| formula | method | energy difference ΔE with respect to the C2221 phase [meV per atom] |
|---|---|---|
| high quartz (silica) | PBE | 9.51 |